Calculated properties

1. initially bare W(110), after adsorbing 10.6 S per nm², reaction S(g) → S(surface), 0.85 nm² cell: rev-vdW-DF2//r2SCAN+rVV10 (remark: r2SCAN+rVV10 missed its lab check) mean reaction energy (from zero up to this coverage) -5.64 eV
2. 2H-MoS2 (P63/mmc) with Re on 3.12% of the Mo sites (5.8×10²⁰ cm⁻³), bulk layered crystal, periodic array of neutral dopants, at the undoped r2SCAN+rVV10 lattice, no spin-orbit coupling: r2SCAN on r2SCAN+rVV10 geometries (remark: the same calculation in HSE06 missed its lab check) computed change in the band gap on doping (between the host-like band edges) -0.005 eV
3. aqueous cleavage of the Si-O bond of SiH(CH3)2-OSiH3 (a cluster model of a silylated oxide or low-k film) by F⁻, 3 additional explicit water molecules, 1 M etchant, associative mechanism: r2SCAN-D4/SMD//B3LYP-D4 (remark: this method missed its lab check; the change with temperature is unreliable) log10 of the Eyring rate per bond in s⁻¹ (80 °C, 1 mol/L of etchant) 1.7
4. HF-adsorbed rutile GeO2(110) (surface density 5.6 HF nm⁻², no preadsorbed species), reaction HF(g) → HF(surface, split or whole), 1.07 nm² slab cell: rev-vdW-DF2//r2SCAN+rVV10 (remark: not checked against measurements; sensitive to the slab's thickness) mean reaction energy (from zero up to this coverage) -1.37 eV, mean reaction energy (from 3.7 per nm² up to this coverage) -1.18 eV
5. bilayer of BiTeBr (Te-Bi-Br from the bottom) sliding from AbC AcB to AbC BaC stacking, stacking order: bottom → top, anions: uppercase: rev-vdW-DF2 (remark: not checked against measurements; sensitive to the choice of valence shells) interlayer binding energy (in AbC BaC stacking) 14.35 meV/Å², sliding barrier (out of AbC BaC stacking) 22.54 meV per unit cell, sliding barrier per area (out of AbC BaC stacking) 1.422 meV/Å², sliding barrier (out of AbC AcB stacking) 18.29 meV per unit cell, peak interlayer shear stress (out of AbC BaC stacking) 291 MPa
6. 4H-SiC (space group P63mc), Al on Si's site next to Al on Si's site, 4H polytype, charge 0, spin 1, on the quasi-cubic site of Si and the quasi-cubic site of Si, about Cs symmetry, nucleus: C with 2 Si at 1.83 to 1.84 Å and 2 Al at 1.98 to 1.99 Å, with the most spin: HSE06 (remark: the ground state is unsure; probably depends on the cell's size) principal ¹³C hyperfine value (smallest in size) 1.75 MHz, principal ¹³C hyperfine value (middle in size) -6.16 MHz, principal ¹³C hyperfine value (largest in size) 41.0 MHz, core-polarization part of the isotropic ¹³C hyperfine coupling -21.1 MHz
7. melt-quenched amorphous InGaZnO4 (quench rate 3 K/ps), Ga atom (neighbours O at 1.80, 1.84 and 1.91 Å; H at 1.59 Å; nearest metal Ga at 3.02 Å; 1.59 Å from the defect) at an O vacancy with one H 3.4 Å away (charge -1; as H on metal; the missing O was bonded to 2 Ga and 2 Zn; the metals nearest to the vacant site are Zn at 1.3 Å, Zn at 1.6 Å, Ga at 2.3 Å, In at 2.8 Å and Ga at 3.2 Å): HSE06 on r2SCAN geometries (remark: such values missed their lab check; a learned potential made the glass; it may ionize in a larger cell; metals trap two of the electrons, and in HSE06 such forms are almost never as stable as charge +1) quadrupole coupling C_Q of ⁷¹Ga 20.9 MHz, field-gradient asymmetry η 0.49
8. amorphous Si:H at 10 at.% H concentration (cell composition H12Si108), one Kr atom, site of lowest insertion energy in one supercell, nearest atom of the unperturbed glass 2.16 Å from its center, tightest contact Kr–H 2.54 Å: r2SCAN+rVV10 (remark: not checked against measurements; a learned potential made the glass) solution energy (from the free gas, negative if bound) 0.31 eV, zero-point correction to the solution energy 0.02 eV